First-principles data

| Formula | Space group | Functional | net spin moment [μ_B/atom] |
|---|---|---|---|
| hexagonal AlSr2AsO6 | P63mc | DFT (r2SCAN) | 0.00 |
| tetragonal CuCoFe2 | P4/mmm | DFT (r2SCAN) | 1.94 |
| alpha-MgH2 | P42/mnm | r2SCANh | 0.00 |
| MoGa2B | Cmmm | DFT (r2SCAN) | 0.00 |
| tetragonal Sn3ZnSb2 | I-4m2 | r2SCAN+rVV10 | 0.00 |
| trigonal Tl2Se | P31m | HSE06+D3 | 0.00 |
| hexagonal Cd3Ti4B6 | P-6m2 | DFT (r2SCAN) | 0.00 |
| triclinic Mo2SrO4 | P-1 | DFT (r2SCAN) | 0.00 |